Calculated properties

A (100)-oriented film of Pd1 Sn2 Sr1 Zn1 (approximately 9 Å thick, indexed in the unit cell of the ordered structure) was studied in PBEsol, where its cell parameter a equals 4.528 Å, its lattice constant b equals 11.27 Å, its avg. NN distance r_NN equals 2.800 Å and its vertical distance between the top and bottom atoms equals 7.185 Å.